Simulation summary

crystal	space group	theory	energy separation between the two highest valence bands [eV]
RbNa3Ag2As2	Pm, No. 6	r2SCAN+rVV10	0.14
Cs5RbH6	C2/m, No. 12	r2SCAN+rVV10	0.25
CaBi2Te4	R-3m, No. 166	r2SCAN+rVV10	0.47
Ba2LuS3Br	P4/nmm	r2SCAN+rVV10	0.00